Computed values

HISS + one-dimensional multiphonon theory with HSE06 coupling run on monoclinic hafnium oxide, Ti_{i} center, spin magnetic moments of 1 and 0 μB in charge states +1 and 0, respectively (remark: the spin is unsure; near or past the s-wave limit, so it only shows fast capture; such values missed their lab check badly, and real capture can be far faster) finished: direct multiphonon-emission cross section for conduction-band electron capture at 300 K, q = +1 = 7.9e-13 cm²